Computed values

At the DFT (PBEsol) level, a neutral Cu-on-P antisite (Cu_P) in K2CuP [Cmcm, No. 63] (32-atom simulation cell, with respect to the elemental phases) shows a defect formation energy of 3.77 eV.
According to DFT (PBEsol), a neutral Ca vacancy (V_Ca) (20-fold site) in Ca3Pt6PdB2 [C2/m, No. 12] (36-atom simulation cell, with respect to the elemental phases) has a defect formation energy of 3.20 eV.